[r2SCAN molecular dynamics] initially clean TiN(100) with 8.4 F atoms added per nm², recoil ejection of TiF from the surface, 0.71 nm² cell, 0 K, one simulation of a 10.97 eV kick along the outward normal to the whole TiF unit, which is anchored by 5 Ti-N bonds and whose Ti sits 1.77 Å below the top atom: perpendicular kinetic energy E_⊥ of TiF at 9.38 fs = 10.23 eV, perpendicular kinetic energy E_⊥ of TiF at 19.57 fs = 8.49 eV, perpendicular kinetic energy E_⊥ of TiF at 30.59 fs = 6.50 eV, perpendicular kinetic energy E_⊥ of TiF at 43.28 fs = 5.10 eV, perpendicular kinetic energy E_⊥ of TiF at 55.18 fs = 4.49 eV, perpendicular kinetic energy E_⊥ of TiF at 70.03 fs = 4.04 eV